compound, space group, method, remark, E_form [eV atom⁻¹]
PuGa, Cmmm, LDA, -, -0.44
Co6PtGe4, P3m1, SevenNet-0 (machine-learned potential), -, -0.15
ordered Zn0.5Cd0.5S2, P2_1/c, r2SCAN, -, -0.50
In2O, P-3m1, RPA@r2SCAN, -, -0.73
HfZr3Co4Pt4In4, P-43m, LDA, doubtful: it includes the strain energy of another functional's geometry, -0.52
FeCo3Al4, P4/mmm, PBEsol, -, -0.57
In4B2As5Sb, P3m1, SevenNet-0 (machine-learned potential), -, 0.17
FeMn4In5, P4/mmm, SevenNet-l3i5 (machine-learned potential), doubtful: it relaxed to a cell whose proportions differ from the given one's by over 8%, 0.23
CaPdMn, Imma, r2SCAN, not the ground state; doubtful: it includes the strain energy of another functional's geometry, -0.38
Mo3Se4Te2, P-6m2, rSCAN, doubtful: it includes the strain energy of another functional's geometry, -0.59
CrPt3As2, Ibam, r2SCAN, not the ground state, -0.09
Nb3Mn8Zn, P3m1, PBEsol, -, -0.17